Simulation summary

| compound | space group | method | remark | ΔEf [eV per atom] | experiment |
|---|---|---|---|---|---|
| Mn5Al | P4/mmm | LAK | doubtful: it includes the strain energy of another functional's geometry | 0.2 | - |
| BaIn2S2Se2 | Cccm | AM05 | doubtful: it includes the strain energy of another functional's geometry | -1.0 | - |
| CsK2Au3Bi2 | R-3m | AM05 | - | -0.3 | - |
| WSCl4 | P-1 | rev-vdW-DF2 | - | -1.0 | - |
| MgAuIn | F-43m | r2SCAN | - | -0.5 | - |
| ZrRuPdSi2 | I-4m2 | LDA | - | -0.8 | - |
| Ti2GeAsTe2 | P-4m2 | LDA | - | -0.7 | - |
| Ca2O2Br3 | C2/m | SevenNet-l3i5 (machine-learned potential) | - | -1.7 | - |
| Ti3SnN2 | P63/mmc | r2SCAN | - | -1.4 | - |
| PbSe | I4/mmm | r2SCAN+rVV10 | - | -0.7 | PbSe (cubic, Fm-3m): formation enthalpy = -100 kJ/mol, or -0.5182 eV/atom (298 K) |
| TaNb2Rh3 | P4/mmm | SG4 | - | -0.4 | - |
| NiAgIn4 | P4/mmm | BLYP | - | 0.0 | - |